Computed values

[r2SCAN+rVV10] Ba3 In2 Se6 [#15]: elastic modulus c11 = 72.9 GPa, elastic modulus c12 = 17.2 GPa, elastic modulus c13 = 14.5 GPa, elastic modulus c22 = 61.3 GPa, elastic modulus c23 = 23.8 GPa, elastic modulus c33 = 43.3 GPa
[DFT (r2SCAN)] ordered Hf0.5Zr0.5P [#186]: bulk elastic modulus = 147 GPa
[r2SCAN+rVV10] As2 La4 P1 Se1 [#10]: average Bader volume of La = 22.9 Å^3, average Bader volume of As = 35.0 Å^3, average Bader volume of P = 33.7 Å^3, average Bader volume of Se = 33.5 Å^3
[DFT (r2SCAN)] Cu1 Ni2 Sn4 [#166]: G = 48.4 GPa, modulus of elasticity = 125 GPa, Poisson ratio (ν) = 0.29, mass density = 8.35 g/cm³, bulk modulus B = 101 GPa, AU = 0.13
[DFT (r2SCAN)] Cd1 Cs3 H5 [#140]: dE_g/dP = -134 meV/GPa, calculated dE_g/d ln V = 1.71 eV, calculated slope of the minimum direct gap vs. ln(V/V0) = 1.71 eV, bulk modulus B = 12.8 GPa
[r2SCAN + spin-orbit coupling] C7H6Cu2I2N2 [#14]: spin splitting ΔEVB = 0.00 meV, VB spin-splitting coefficient α = 0.00 eV Å, spin splitting of the conduction band = 0.00 meV, conduction-band spin-splitting coefficient α = 0.00 eV Å
[DFT (r2SCAN)] Ba3 Ir1 O6 Zn1 [#15]: m*_DOS (electrons) = 5.1 m_e, conduction band effective density of states Nc at room temperature = 2.9e+20 cm⁻³, splitting between the lowest CB and the next like-spin CB = 0.00 eV, energy offset to the CBM of the other spin channel = 2.15 eV, effective mass of a hole (m*h) = 2.8 m_e, effective hole mass for density of states calculations = 2.1 m_e
[DFT (r2SCAN)] Li2 Np1 O6 Pa1 [#148]: average Bader volume of Li = 3.3 Å^3, average Bader volume of Pa = 15.8 Å^3, average Bader volume of Np = 15.0 Å^3, average Bader volume of O = 15.3 Å^3